First-principles data

hexagonal Mo₄GaAlC₂ (space group P6̄m2, no. 187) by r2SCAN -> magnetic moment 0.00 μB/atom
LuPdP (space group Pnma) by r²SCAN+rVV10 -> magnetic moment 0.00 μB/atom
pyrochlore Mn₂Sc₂O₇ by r2SCAN -> magnetic moment 0.55 μB/atom
monoclinic TaMo₇ (space group C2/m, no. 12) by r2SCAN -> magnetic moment 0.00 μB/atom
Zr8Sn (space group I4/mmm) by r2SCAN -> magnetic moment 0.00 μB/atom
BaTb2O4 (space group Pnma) by r²SCAN+rVV10 (remark: 4f moments left out) -> magnetic moment 0.00 μB/atom
rhombohedral Hf₂AuAl₃ (space group R3̄m, no. 166) by r2SCAN -> magnetic moment 0.11 μB/atom
rhombohedral Sn₃Se₄ (space group R3̄m, no. 166) by r²SCAN+rVV10 -> magnetic moment 0.00 μB/atom